gas-phase reaction WO2Cl⁻ → WO2 + Cl⁻ | ωB97M-V//ωB97X-D3(BJ) (remark: not checked against measurements; spin-contaminated) | dissociation energy D_0 3.89 eV